DFT results

| Compound | Space group | System | Theory | Remark | Result |
|---|---|---|---|---|---|
| Pca2_1 Hf₀.₅Zr₀.₅O₂ (001) slab in vacuum (6 cation layers) | - | 3 F⁻ added at the positive polar surface and 3 F replacing O at the negative one per 53 Å², 1×2 in-plane supercell, polar c axis, Hf planes alternating with Zr planes | HSE06 on r2SCAN+rVV10 geometries | not checked against measurements; it may have no barrier to the lower form; only metastable | difference in vacuum energy level, positively poled face minus negatively poled face -0.11 eV |
| cubic trimolybdenum silicide (Mo₃Si) | Pm3̄n | chemical (antisite) disorder, degree of long-range order η = 0.89, 1 for perfect order, 0 for a random alloy | DFT (PBEsol) | - | minimum interatomic distance r_min for Si-Si pairs 2.56 Å; d_min(Si–Mo) 2.36 Å; minimum interatomic distance r_min for Mo-Mo pairs 2.39 Å |
| hexagonal La2O3 | P-3m1 | Zn on La's site, net spin 0 μB at charge -1 and 1 μB at charge -2 | HSE06 hybrid DFT | one charge is never the lowest (negative U) | configuration-coordinate difference ΔQ between the q = -1 and q = -2 equilibrium geometries 6.55 amu^½ Å; maximum ionic displacement between the -1 and -2 charge states 0.70 Å |
| an O vacancy near the interface of amorphous HfO2 on amorphous SiO2 | - | 2.0 Å into the amorphous HfO2 from interface 1, total charge +2, reaction: H in the O vacancy + H on a nearby anion → the vacancy + H2 | HISS | one path at one site in one model; may include a change elsewhere in the stack; not checked against measurements | forward reaction barrier 1.12 eV; reverse activation energy 0.16 eV; ΔE_rxn 0.96 eV |
| Ge(111) with a monolayer of H (one on each outermost Ge atom) | - | etch step (*Ge)3GeH + H2O(g) + H2O(g) → (*Ge)2GeH(OH) + *GeH + H2O(g) (H2O breaking the Ge-Ge back bond, with a second H2O as the proton's relay), A_cell = 1.25 nm² | r2SCAN+rVV10 | its k-points omit Γ, so the gap may be too wide | computed initial thin-slab band gap including surface states 1.49 eV; computed band gap of the thin slab at the transition state, including surface states 1.42 eV; computed Eg (thin slab with surface states, after the step, any gaseous product desorbed) 1.55 eV |
| monoclinic (P21/c) ZrO2 with Sc on 6.25% of the cation sites and compensating vacancies on 1.56% of the O sites | - | clamped to the polar phase's (001) plane at -2% biaxial strain, in its own lowest orientation, one quasi-random Zr30Sc2O63 cell | r2SCAN+rVV10 | - | crystallographic density 5.854 g/cc; effective polar-mode frequency 369 cm^-1 |
| transition state of the gas-phase ligand exchange Rh(C2H4)2(acac) + AlH3 → RhH(C2H4)2 + AlH2(acac) | - | singlet path, step 2 of 2; acac: acetylacetonate | ωB97X-D3(BJ) | - | magnitude of the imaginary wavenumber 69 cm^-1; Rh–Al bond length (additional bond between the reactants) 2.44 Å; Rh–Al Mayer BO (additional inter-reactant bond) 0.48; Rh–H bond length (additional bond between the reactants) 1.75 Å; Rh–H Mayer BO (additional inter-reactant bond) 0.36; q_Hirshfeld (first reactant fragment) -0.05 e |
| Ir(111) with adsorbed BF₃ | - | - | rev-vdW-DF2 | this method missed its lab check | adsorption energy ΔE_ads (exothermic negative) -0.20 eV; ΔE_form with HF, BH₃ and H₂ gases as the energy reference -4.35 eV |